First-principles data

hexagonal HfMoN₂ (P6̄m2), niobium dopant on a hafnium site (Nb(Hf)), 1-in-9 replacement
functional: DFT (r2SCAN)
lattice constant a: 2.944 Å
unit-cell parameter c: 5.781 Å
average distance from the dopant site to its 6 nearest neighbors: 2.294 Å
relative change in volume per atom: -0.482 %